With r2SCAN, we obtain for Na2AgF4 in P21/c, #14 a theoretical density of 4.03 g/cm3, a decomposition energy ΔEd (compound minus competing phases) of -12 meV atom⁻¹ and an E_coh of 3.49 eV atom⁻¹.

With r²SCAN+rVV10, we obtain for Cu3Au-type VPt3 a theoretical density of 18.02 g/cm3, an E_coh of 6.35 eV atom⁻¹ and a Fermi-level density of states of 0.968 per eV per atom.

Calculations on KCo4O8 in P-1, #2 with r2SCAN yield a theoretical density of 4.71 g/cm3, a decomposition energy ΔEd (compound minus competing phases) of 28 meV atom⁻¹, an E_coh of 4.60 eV atom⁻¹ and a Fermi-level density of states of 0.12 per eV per atom.

Calculations on Bi5Br7 in Cm with vdW-DF-cx yield a theoretical density of 6.40 g/cm3.

With r²SCAN+rVV10, we obtain for antimony(III) sulfide in P21/m, #11 a theoretical density of 4.36 g/cm3 and an E_coh of 3.23 eV atom⁻¹. In the lab, Sb2S3 (Pnma) shows a cohesive energy of 3.12 eV per atom (heats of formation). In the lab, Sb2S3 (stibnite, Pnma) shows a density of 4.6276 g/cm³ (X-ray).

Calculations on Mo2NiB2H in P4/mbm, #127 with r2SCAN yield a theoretical density of 8.52 g/cm3, a decomposition energy ΔEd (compound minus competing phases) of 120 meV atom⁻¹, an E_coh of 5.40 eV atom⁻¹ and a Fermi-level density of states of 0.55 per eV per atom.

Calculations on Ba3TlO in Pm-3m, #221 with PBE yield a theoretical density of 6.22 g/cm3, a decomposition energy ΔEd (compound minus competing phases) of -6 meV atom⁻¹, an E_coh of 3.36 eV atom⁻¹ and a Fermi-level density of states of 1.20 per eV per atom.

With r²SCAN+U, we obtain for Pb2Fe2O5 in P4mm, #99 a theoretical density of 7.83 g/cm3 and a decomposition energy ΔEd (compound minus competing phases) of 103 meV atom⁻¹. In experiments on Pb2Fe2O5 (tetragonal), the density is 8180 kg/m³, or 8.18 g/cm³.

Calculations on KBaPt2P2 in P21, #4 with PBE yield a theoretical density of 7.41 g/cm3, an E_coh of 4.37 eV atom⁻¹ and a Fermi-level density of states of 0.41 per eV per atom.

Calculations on Ba3AgFeS5 in P-1, #2 with r²SCAN+rVV10 yield a theoretical density of 4.58 g/cm3, a decomposition energy ΔEd (compound minus competing phases) of 43 meV atom⁻¹ and an E_coh of 4.65 eV atom⁻¹.

With PBE, we obtain for Ca2CoTaO6 in P21/c, #14 a theoretical density of 6.13 g/cm3, a decomposition energy ΔEd (compound minus competing phases) of 39 meV atom⁻¹ and an E_coh of 6.09 eV atom⁻¹.

Calculations on MgFeRu4Sb2 in I41/amd, #141 with r²SCAN+rVV10 yield a theoretical density of 10.18 g/cm3, a decomposition energy ΔEd (compound minus competing phases) of -12 meV atom⁻¹, an E_coh of 5.09 eV atom⁻¹ and a Fermi-level density of states of 0.21 per eV per atom.